{"formula": "W2Mo3C5", "sg": "P-6m2", "xc": "WC", "remark": "doubtful: it includes the strain energy of another functional's geometry", "E_form [eV/atom]": -0.25}
{"formula": "Zn2Ag", "sg": "P-3m1", "xc": "AM05", "E_form [eV/atom]": -0.01}
{"formula": "AgK2F5", "sg": "P4/mmm", "xc": "HSE", "remark": "doubtful: it relaxed to a cell whose proportions differ from the given one's by over 8%", "E_form [eV/atom]": -1.93}
{"formula": "FePb2", "sg": "P42/mnm", "xc": "optB88-vdW", "remark": "not the ground state; doubtful: it includes the strain energy of another functional's geometry", "E_form [eV/atom]": 0.51}